Task: estimate the DFT-r2SCAN result for Ca3HfSn2N6 (space group C2/m).
Answer: ΔE$_{f}$ -1.00 eV per atom

Task: estimate the optB88-vdW result for nickel-site cobalt (CoNi) in HfTiNi$_{4}$ intermetallic (space group F$\bar{4}$3m) (1 of 16 replaced).
Answer: mean density of states in a window of roughly ±0.4 eV centred on E$_{F}$ 1.139 states/eV per atom

Task: estimate the DFT-r2SCAN result for a neutral tellurium-site vacancy (VTe) (next to 4 Sr and 2 Y) in strontium yttrium telluride Sr$_{4}$YTe$_{5}$ (space group I4/m) (30-atom supercell, elemental reference states).
Answer: E$_{f}$ 4.46 eV

Q: What does TM give for a neutral indium antisite on the magnesium site (InMg) (13-fold site) in Mg$_{6}$ZnIn$_{2}$ intermetallic (space group P$\bar{6}$2m) (supercell of 27 atoms)?
A: The mean density of states in a window of roughly ±0.4 eV centred on E$_{F}$ is 0.402 states/eV per atom.

Task: estimate the HSE03 result for the (100) surface of potassium calcium arsenide KCaAs (space group P4/nmm) (d$_{slab}$ = 10.1 Å).
Answer: calculated VBM–CBM gap 1.33 eV

Task: estimate the DFT-HSE06 result for the (110) surface of Rb2Co2NiS4 (space group Fmmm) (4.9 Å film).
Answer: largest atomic spin magnetic moment 1.959 Bohr magnetons

Q: What does HISS give for oxygen-site germanium (GeO) in copper oxide CuO (space group P4$_{2}$/mmc) (12.5% Ge-doped)?
A: The mean density of states in a window of roughly ±0.4 eV centred on E$_{F}$ is 0.332 states/eV per atom.

Q: What does DFT-PBEsol give for Hf3TiNi2Si4 (space group Amm2)?
A: The cell volume per atom is 14.9 Å^3/atom.

Q: What does HSE12s give for La$_{3}$NdS$_{4}$F$_{4}$ (space group I4mm)?
A: The largest atomic spin magnetic moment is 2.859 Bohr magnetons.

Task: estimate the DFT-PBEsol result for the VOF(001) surface (space group P4$_{1}$2$_{1}$2) (d$_{slab}$ = 6.1 Å).
Answer: total magnetic moment per atom 0.67 Bohr magnetons per atom

Q: What does r2SCAN+D3(BJ) give for a nanosheet of Hf$_{2}$Ta$_{2}$S$_{3}$Se$_{5}$ (space group Pm) (number of layers: 1)?
A: The mean density of states in a window of roughly ±0.2 eV centred on E$_{F}$ is 0.367 states/eV per atom.

Task: estimate the DFT-r2SCAN result for the (111) surface of CuSn$_{2}$ intermetallic (space group Fm$\bar{3}$m) (d$_{slab}$ = 7.4 Å).
Answer: average distance from each atom to its closest neighbor 2.746 Å, distance between the top and bottom atomic planes of the slab 5.738 Å and separation of the closest pair of atoms 2.666 Å

Q: What does optPBE-vdW give for a neutral ytterbium-site vacancy (VYb) in YbHg intermetallic (space group Pm$\bar{3}$m) (Yb-rich case, periodic cell with 32 atoms) (remark: doubtful: it includes the strain energy of another functional's geometry)?
A: The E$_{f}$ is 1.96 eV.

Q: What does vdW-DF-C09 give for a neutral antimony-site vacancy (VSb) (5-fold site) in calcium rhodium indium antimonide Ca$_{2}$Rh$_{4}$InSb$_{3}$ (space group P$\bar{4}$m2) (30-atom supercell, elemental reference states) (remark: doubtful: it includes the strain energy of another functional's geometry)?
A: The E$_{f}$ is 3.59 eV.

Q: What does DFT-HSE06 give for a neutral As vacancy (site 6 of 8) in GaAl3As4 (space group R3m) (48-atom cell) (remark: doubtful)?
A: The calculated widest band gap in the vicinity of the Fermi level is 0.600 eV, the cell spin magnetic moment is 1 Bohr magnetons and the largest atomic spin magnetic moment is 0.073 Bohr magnetons.
As measured, undoped Ga0.25Al0.75As (alloy, F-43m) has a band gap of 2.0 eV (300 K, indirect, Schottky barrier photoresponse).

Task: estimate the PET-OMat-S+D3(BJ) (machine-learned potential) result for a neutral Cu vacancy in KCuH2 (space group C2/m) (32-atom cell, from the pure elements).
Answer: E$_{f}$ 0.85 eV